Computed values

With DFT-PBE, we obtain for the (110) facet of InSb (9.3 Å thick layer) an ionization potential of 4.6 eV. In experiments on it, the ionisation energy is 4.77 eV (single crystal, (110) face, 300 K, p-type, 5e14 cm-3, photoelectric emission).
Calculations on the (110) facet of rock-salt SrO (7.2 Å thick layer) with DFT-PBEsol yield an ionization potential of 3.2 eV.
Calculations on the (11-20) facet of GaAlAsSb [#160] (8.4 Å thick layer) with hybrid DFT (HSE06) yield an ionization potential of 5.3 eV.
Calculations on the (11-20) surface of SnSiGe2 [R3m] (4.1 Å film, hydrogen-capped) with DFT-PBEsol yield an ionization potential of 5.0 eV.
With HSE06@PBE, we obtain for a two-dimensional crystal of Sb2SeTe2 [#160] (1 ML) (remark: doubtful) an ionization potential of 5.0 eV.
Calculations on the (11-20) facet of InGaNAs [#156] (3.7 Å thick layer) with DFT-PBE yield an ionization potential of 5.1 eV.
Calculations on a two-dimensional crystal of SnGeBi4Te8 [#12] (number of layers: 2) with DFT (LDA) yield an ionization potential of 5.1 eV.
With DFT (LDA), we obtain for the (010) facet of GeSiO4 [#65] (6.1 Å thick layer) an ionization potential of 8.3 eV.
With DFT (r2SCAN), we obtain for the (100) surface of CdSn2O3 [C2/m] (4.6 Å film) an ionization potential of 4.4 eV.
With DFT-PBE, we obtain for the (11-20) surface of MgZnO2 [P3m1] (6.6 Å film) an ionization potential of 5.8 eV.
Calculations on a two-dimensional crystal of 1T-HfSe2 (number of layers: 3) with PBE+D3(BJ) yield an ionization potential of 5.4 eV.
With r²SCAN+D3(BJ), we obtain for the (11-20) facet of Hg4ZnS5 [#160] (6.2 Å thick layer) an ionization potential of 5.9 eV.
Calculations on the (110) facet of GaAs (4.0 Å thick layer) with PBEsol+D3(BJ) yield an ionization potential of 5.2 eV. In experiments on it, the ionisation energy is 5.4 eV (single crystal, (110) face, cleaved surface, photoelectric yield spectra).
With DFT-PBE, we obtain for the (100) facet of PbCaO2 [#51] (4.9 Å thick layer) an ionization potential of 3.7 eV.
With hybrid DFT (HSE06), we obtain for the (100) facet of In2AlSb2As [#44] (6.6 Å thick layer) an ionization potential of 5.1 eV.
With DFT-PBEsol, we obtain for the (001) surface of stishovite (SiO2) [P42/mnm] (5.4 Å film) an ionization potential of 8.0 eV. In the lab, SiO2 (amorphous) shows an ionisation energy of 9.4 eV.